Simulation summary

crystal	case	theory	remark	indium 3d5/2 core-electron binding energy shift (ΔCEBE) from the same level in the substrate [eV]
clean (111) facet of bixbyite-structured In2O3	surface In atom (bonded to 4 O, and to Cl of the adsorbate; 0.8 Å below the adsorbate-free surface's top heavy atom) beside the adsorbed product of the step HfCl4 → HfCl3* + Cl*, θ = 0.56 nm⁻²	HSE06 ΔSCF on r²SCAN+rVV10 geometries	its lab check passed, but had no case like this; the product may have lower forms	0.38
bare a-InGaZnO4 surface	surface In atom (bonded to 4 O, and to O of the adsorbate; 1.1 Å below the adsorbate-free surface's top heavy atom) beside reacted HCOOH (split into CHO2 (on In and Zn) and H (on O)), θ = 0.86 nm⁻²	HSE06 ΔSCF on r²SCAN+rVV10 geometries	its lab check passed, but had no case like this; one small patch, and a learned potential made the glass; other products may be lower	0.46